r2SCAN gives Sc2Zr2SeS5 in Pm a density of 3.803 g/cm³, a mean distance to the nearest neighbour of 2.600 Å, a lattice constant a of 6.363 Å, a lattice constant b of 6.299 Å, a lattice constant c of 6.413 Å and a β of the conventional cell of 119.7 °.

HSE06 predicts that a neutral O vacancy (site 3 of 3) in LaCuO3 in P21/c (40-atom cell) (remark: doubtful) has a calculated widest gap near the Fermi level of 1.477 eV.

PET-OMat-S (machine-learned potential) predicts that Ta8NbV5 in Pm has an energy of formation of 0.04 eV per atom.

r2SCAN gives a neutral Ar interstitial in GdMnGe2O7 in Cmme (44-atom cell, from the pure elements) (remark: doubtful: it includes the strain energy of another functional's geometry) a defect formation energy of 5.79 eV.